DFT results

formula & space group & system & method & remark & result \\
\hline
clean RuAl(110) slab & - & F atom (in F3Si; bonded to Si; one of 2 alike) of reacted SiF4 (split into F3Si (on Ru) and F (on Al and Ru)), coverage 1.00 per nm² & RPBE ΔSCF on r2SCAN+rVV10 geometries & not checked against measurements; other products may be lower & F 1s core-electron binding energy shift (ΔCEBE) relative to F bound to Si in an isolated SiF4 molecule once the adsorbate-free substrate's work function is added -4.59 eV \\
unpassivated silicon (100) in the p(2×2) tilted-dimer structure & - & F atom (bonded to Si; one of 2 alike) of intact adsorbed SiF2, coverage 0.85 per nm² & HSE06 ΔSCF on r2SCAN+rVV10 geometries & not checked against measurements & chemical shift ΔE_b of the fluorine 1s binding energy relative to fluorine bonded to silicon in SiF2 vapour -2.21 eV \\
Ir(111)-(2×2)-O (θ = 1/4, fcc sites) & - & F atom (bonded to C; one of 3 alike) of intact adsorbed CF3COOH, coverage 0.98 per nm² & PBEsol ΔSCF on r2SCAN+rVV10 geometries & not checked against measurements; at best metastable, as a reacted form is lower; a bond of the surface opens & F 1s core-electron binding energy shift (ΔCEBE) relative to F bound to C in an isolated CF3COOH molecule once the adsorbate-free substrate's work function is added -1.73 eV \\
a-Si3N4 with 4.3 NH2/nm² and 4.3 NH/nm² & - & F atom (bonded to Si of the surface; the lower in binding energy of 2 such) of reacted F2 (split into 2 × F (on Si)), coverage 0.86 per nm² & r2SCAN ΔSCF on r2SCAN+rVV10 geometries & not checked against measurements; one small patch, and a learned potential made the glass; the surface is metastable, as it has a lower form; other products may be lower & ΔBE(F 1s) vs. F bonded to F in F2(g) -7.12 eV; initial-state part of the F 1s XPS chemical shift relative to fluorine bonded to one neighboring fluorine in F2 vapor -4.77 eV; final-state effect on the fluorine 1s core-level shift from fluorine bonded to another F atom in an isolated F2 molecule -2.35 eV \\
InGaZnO4 & P2/m & Sn on Ga's site next to interstitial F, Ga and Zn ordered in rows, charge 0, atom: F with 1 Sn at 2.03 Å, 2 Zn at 2.04 Å and 6 O at 2.38 to 2.45 Å, part of the defect & r2SCAN ΔSCF & such values missed their lab check, which had only other elements & F 1s BE shift referenced to the fluorine-on-oxygen defect with charge +1 -1.44 eV; initial-state component of the F 1s XPS chemical shift, referenced to fluorine substituting for oxygen in the +1 charge state -1.74 eV; final-state relaxation contribution to the F 1s BE shift (reference: F on the O sublattice at charge +1) 0.30 eV \\
α-cristobalite SiO2(101) with 4.9 single silanols per nm² & - & F atom (bonded to Nb) of intact adsorbed NbF5, coverage 0.61 per nm² & HSE06 ΔSCF on r2SCAN+rVV10 geometries & not checked against measurements & F 1s CLS (ref. F bonded to Nb in NbF5 gas, heavy-neighbour distance 1.84 Å) -1.05 eV \\
4H-SiC & - & pair made of a F-on-C substitution and a C vacancy (FC–VC), 4H polytype, charge +3, on the C site with 4 Si at 1.89 Å and the C site with 4 Si at 1.88 to 1.90 Å, atom: F with 3 Si at 1.83 to 2.28 Å, part of the defect & HSE06 ΔSCF on r2SCAN geometries & such values missed their lab check, which had only other elements & F 1s BE shift referenced to the fluorine-on-carbon defect with charge +1 0.84 eV \\
zinc-blende SiGe & F-43m & pair made of a P-on-Si substitution and a F interstitial defect (P(Si)–F(i)), an ordered alloy, charge 0, atom: F with 1 Si at 1.84 Å, part of the defect & PBEsol ΔSCF on r2SCAN geometries & such values missed their lab check, which had only other elements; one k-point can split like atoms by about 0.3 eV & F 1s XPS chemical shift vs. interstitial F (q = -1) 0.30 eV \\
uncovered (0001) face of ruthenium & - & F atom (bonded to 3 Ru of the surface; one of 3 alike) of reacted SF6 (split into F3S (on Ru) and 3 × F (on Ru)), coverage 0.99 per nm² & RPBE ΔSCF on r2SCAN+rVV10 geometries & not checked against measurements; other products may be lower & F 1s core-electron binding energy shift (ΔCEBE) relative to F bound to S in an isolated SF6 molecule once the adsorbate-free substrate's work function is added -6.57 eV \\
Si2N2O & Cmc21 & pair made of a F-on-O substitution and a H interstitial defect (F(O)–H(i)), charge -2, atom: F with 1 Si at 1.75 Å, part of the defect & r2SCAN ΔSCF & such values missed their lab check, which had only other elements & F 1s BE shift referenced to the fluorine-on-oxygen defect with charge +1 -6.72 eV; initial-state component of the F 1s XPS chemical shift, referenced to fluorine substituting for oxygen in the +1 charge state -6.38 eV; final-state relaxation contribution to the F 1s BE shift (reference: F on the O sublattice at charge +1) -0.34 eV \\
CaF2 & Fm-3m & interstitial F next to interstitial H, charge 0, atom: F with 1 H at 1.00 Å, 8 F at 2.32 to 2.47 Å and 5 Ca at 2.63 to 2.85 Å, part of the defect & r2SCAN ΔSCF & such values missed their lab check, which had only other elements & F 1s XPS chemical shift relative to the defect-free host 1.92 eV; initial-state component of the fluorine 1s XPS chemical shift, referenced to the defect-free host 1.47 eV; final-state term of the F 1s CLS (referenced to the defect-free bulk) 0.45 eV \\
amorphous Al2O3 with 7.2 F per nm² & - & F atom (bonded to Al of the surface; one of 2 alike) of reacted NF3 (split into NO (with O from the slab, with no bond to the surface) and 3 × F (on Al)), coverage 0.90 per nm² & PBEsol ΔSCF on r2SCAN+rVV10 geometries & not checked against measurements; one small patch, and a learned potential made the glass; the surface is metastable, as it has a lower form; other products may be lower; less sure, as electrons probably drifted into a level that the hole pulls down & chemical shift ΔE_b of the fluorine 1s binding energy relative to fluorine bonded to nitrogen in NF3 vapour -2.98 eV \\
bare cubic TaN(100), distorted & - & F atom (in F6Mo; bonded to Mo; one of 2 alike) of reacted MoF6 (split into F5Mo (on N and Ta) and F (on Ta)), coverage 0.65 per nm² & r2SCAN ΔSCF on r2SCAN+rVV10 geometries & not checked against measurements; the thin slab distorts; the surface is metastable, as it has a lower form; the slab is probably too thin, so it may be 0.4 eV off; other products may be lower & F 1s core-electron binding energy shift (ΔCEBE) relative to F bound to Mo in an isolated MoF6 molecule once the adsorbate-free substrate's work function is added -6.44 eV; initial-state component of the F 1s binding energy shift with respect to F bound to Mo in gaseous MoF6, vacuum-referenced by adding the adsorbate-free surface's work function -4.11 eV; screening term in ΔE_B(F 1s) relative to Mo-bound F in MoF6(g), with the adsorbate-free work function φ added to the Fermi-referenced E_B -2.33 eV \\
OH-terminated m-HfO2(-111) (terminal OH: 2.3 nm⁻², bridging OH: 2.3 nm⁻²) & - & F atom (bonded to W; F-W 1.84 Å; one of 2 alike) of intact adsorbed WF6, coverage 0.76 per nm² & r2SCAN ΔSCF on r2SCAN+rVV10 geometries & not checked against measurements & chemical shift ΔE_b of the fluorine 1s binding energy relative to fluorine bonded to tungsten in WF6 vapour -3.05 eV; F 1s CLS in the initial-state approximation, relative to F bonded to W in isolated WF6 molecules -1.60 eV; F 1s final-state shift (screening part only) vs. W-bonded F in WF6(g) -1.45 eV \\
clean (-111)-oriented monoclinic ZrO2 surface & - & F atom (bonded to 2 Zr of the surface) of reacted F2 (split into 2 × F (on Zr)), coverage 0.75 per nm² & PBEsol ΔSCF on r2SCAN+rVV10 geometries & not checked against measurements; other products may be lower & ΔBE(F 1s) vs. F bonded to F in F2(g) -7.13 eV \\
anatase TiO2 & I41/amd & F on O's site next to Mg on Ti's site, charge -1, atom: F with 2 Ti at 2.07 Å, 1 Mg at 2.09 Å and 2 O at 2.52 to 2.53 Å, part of the defect & r2SCAN ΔSCF & such values missed their lab check, which had only other elements & F 1s BE shift referenced to the fluorine-on-oxygen defect with charge +1 -0.29 eV; initial-state component of the F 1s XPS chemical shift, referenced to fluorine substituting for oxygen in the +1 charge state -0.49 eV; final-state relaxation contribution to the F 1s BE shift (reference: F on the O sublattice at charge +1) 0.20 eV \\
TiN(111) with a mixed O/OH termination (O:OH = 2:1) filling all sites of the next N layer & - & F atom (bonded to Hf; accepting an H bond from O; one of 3 alike) of intact adsorbed HfF4, coverage 1.08 per nm² & RPBE ΔSCF on r2SCAN+rVV10 geometries & not checked against measurements; an idealized termination & F 1s core-electron binding energy shift (ΔCEBE) relative to F bound to Hf in an isolated HfF4 molecule once the adsorbate-free substrate's work function is added -3.10 eV \\
bare NiSi(010), in the setting Pnma, whose b is the shortest axis & - & F atom (bonded to Si of the surface) of reacted CH2F2 (split into CH2F (on Si) and F (on Si)), coverage 0.89 per nm² & RPBE ΔSCF on r2SCAN+rVV10 geometries & not checked against measurements; the thin slab distorts; the surface is metastable, as it has a lower form; other products may be lower & F 1s core-electron binding energy shift (ΔCEBE) relative to F bound to C in an isolated CH2F2 molecule once the adsorbate-free substrate's work function is added -4.04 eV \\
NH2/NH3-terminated AlN(0001) (3:1, one adsorbate on each top Al atom) & - & F atom (no bond to the surface; accepting 3 H bonds from N) of reacted hexafluorobutadiene (split into C4HF5 (with H from the slab, on N) and F (with no bond to the surface)), coverage 1.00 per nm² & PBEsol ΔSCF on r2SCAN+rVV10 geometries & not checked against measurements; the slab has an unscreened polarization field; other products may be lower & F 1s CLS (ref. F bonded to C in C4F6 gas, heavy-neighbour distance 1.35 Å) -7.22 eV \\
wurtzite GaN & P63mc & As on N's site next to interstitial F, charge -1, atom: F with 3 Ga at 1.87 to 2.00 Å and 4 N at 2.27 to 2.40 Å, part of the defect & r2SCAN ΔSCF & such values missed their lab check, which had only other elements & F 1s BE shift referenced to the fluorine-on-nitrogen defect with charge +2 -3.16 eV; initial-state component of the F 1s XPS chemical shift, referenced to fluorine substituting for nitrogen in the +2 charge state -3.78 eV; final-state relaxation contribution to the F 1s BE shift (reference: F on the N sublattice at charge +2) 0.62 eV \\
uncovered (0001) face of cobalt & - & F atom (bonded to 3 Co of the surface; one of 2 alike) of reacted SF6 (split into F4S (on Co) and 2 × F (on Co)), coverage 1.19 per nm² & RPBE ΔSCF on r2SCAN+rVV10 geometries & not checked against measurements; other products may be lower & F 1s core-electron binding energy shift (ΔCEBE) relative to F bound to S in an isolated SF6 molecule once the adsorbate-free substrate's work function is added -6.04 eV \\
bare CoSi2(111), ending in a Si-Co-Si trilayer & - & F atom (bonded to Ti; F-Ti 1.76 Å) of intact adsorbed TiF4, coverage 0.91 per nm² & RPBE ΔSCF on r2SCAN+rVV10 geometries & not checked against measurements & F 1s core-electron binding energy shift (ΔCEBE) relative to F bound to Ti in an isolated TiF4 molecule once the adsorbate-free substrate's work function is added -3.08 eV \\
clean C54-TiSi2(001) & - & F atom (bonded to Ti of the surface; one of 2 alike) of reacted MoF6 (split into F4Mo (on Si and Ti) and 2 × F (on Ti)), coverage 0.64 per nm² & r2SCAN ΔSCF on r2SCAN+rVV10 geometries & not checked against measurements; the thin slab distorts; the surface is metastable, as it has a lower form; other products may be lower & F 1s core-electron binding energy shift (ΔCEBE) relative to F bound to Mo in an isolated MoF6 molecule once the adsorbate-free substrate's work function is added -5.78 eV; initial-state component of the F 1s binding energy shift with respect to F bound to Mo in gaseous MoF6, vacuum-referenced by adding the adsorbate-free surface's work function -3.19 eV; screening term in ΔE_B(F 1s) relative to Mo-bound F in MoF6(g), with the adsorbate-free work function φ added to the Fermi-referenced E_B -2.59 eV \\
uncovered (111) face of rhodium & - & F atom (bonded to 2 Rh of the surface) of reacted NF3 (split into N (on Rh) and 3 × F (on Rh)), coverage 1.01 per nm² & r2SCAN ΔSCF on r2SCAN+rVV10 geometries & not checked against measurements; other products may be lower & F 1s core-electron binding energy shift (ΔCEBE) relative to F bound to N in an isolated NF3 molecule once the adsorbate-free substrate's work function is added -7.23 eV; initial-state component of the F 1s binding energy shift with respect to F bound to N in gaseous NF3, vacuum-referenced by adding the adsorbate-free surface's work function -2.95 eV; screening term in ΔE_B(F 1s) relative to N-bound F in NF3(g), with the adsorbate-free work function φ added to the Fermi-referenced E_B -4.28 eV \\
HfZrO4 & Pc & pair made of an Al-on-Zr substitution and a F-on-O substitution (AlZr–FO), polar orthorhombic phase, Hf and Zr in alternate (001) planes, charge 0, on the O site with 2 Zr at 2.04 to 2.16 Å and 1 Hf at 2.13 Å, atom: F with 1 Al at 1.98 Å, 1 Hf at 2.39 Å, 1 Zr at 2.44 Å and 1 O at 2.54 Å, part of the defect & r2SCAN ΔSCF & such values missed their lab check, which had only other elements & F 1s BE shift referenced to the fluorine-on-oxygen defect with charge +1 -0.75 eV; initial-state component of the F 1s XPS chemical shift, referenced to fluorine substituting for oxygen in the +1 charge state -0.78 eV; final-state relaxation contribution to the F 1s BE shift (reference: F on the O sublattice at charge +1) 0.03 eV \\
diamond-cubic Ge & Fd-3m & pair made of a N substitutional and a F interstitial defect (N(Ge)–F(i)), at the measured lattice, charge 0, atom: F with 1 Ge at 1.80 Å, part of the defect & r2SCAN ΔSCF & such values missed their lab check, which had only other elements; one k-point can split like atoms by about 0.3 eV & F 1s XPS chemical shift vs. interstitial F (q = -1) 2.19 eV; initial-state F 1s binding-energy shift with respect to the F interstitial with charge -1 1.67 eV; core-hole screening contribution to the F 1s binding-energy shift with respect to the fluorine interstitial with charge -1 0.52 eV \\
clean NiAl(110) slab & - & F atom (bonded to W, and to Al of the surface; F-W 2.18 Å, F-surface Al 1.80 Å; one of 2 alike) of intact adsorbed WF6, coverage 1.08 per nm² & r2SCAN ΔSCF on r2SCAN+rVV10 geometries & not checked against measurements; partly dissociated, with a bond stretched by over 18%; may be in another magnetic state; at best metastable, as a reacted form is lower & F 1s core-electron binding energy shift (ΔCEBE) relative to F bound to W in an isolated WF6 molecule once the adsorbate-free substrate's work function is added -3.68 eV; initial-state component of the F 1s binding energy shift with respect to F bound to W in gaseous WF6, vacuum-referenced by adding the adsorbate-free surface's work function -1.22 eV; screening term in ΔE_B(F 1s) relative to W-bound F in WF6(g), with the adsorbate-free work function φ added to the Fermi-referenced E_B -2.46 eV \\